Simulation summary

Mg3SSe2 in Immm (+1% biaxial strain in the (001) plane) was studied in r²SCAN, where its lattice constant a equals 3.835 Å, its lattice constant b equals 5.434 Å, its lattice constant c equals 11.35 Å, its density equals 3.692 g/cm³, its mean distance to the nearest neighbour equals 2.663 Å and its shortest distance from Se to its first shell of neighbours equals 2.698 Å. Within PBEsol+D3(BJ), In$_{2}$Al$_{4}$P$_{3}$Sb$_{3}$ in #156 (-1% biaxial strain in the (11-20) plane) (remark: doubtful: the gap is so narrow that the bands may be crossed or inverted) is found to have a calculated smallest direct gap of 0.036 eV.